DFT results

When a zero-bias (short-circuit) wurtzite GaN(0001) capacitor with two SrO-terminated SrVO3(001) contacts (monodomain film of 8 cation layers, SrVO3 in the cubic perovskite structure strained to match it, abrupt interfaces) is calculated with PBEsol on r2SCAN+rVV10 geometries (remark: not checked against measurements; an electrode reconstructed; sensitive to spin; carriers spilled into the film in r2SCAN+rVV10, so barriers and fields reflect a pinned band edge, not the interface), the out-of-plane electric field E_film (negative if opposed to the polarization P) is -15.3 MV/cm.